According to r2SCAN, MnRhTiS4 [Cm] (remark: without LO-TO splitting) has a highest-frequency Γ mode without LO–TO splitting of 399 1/cm.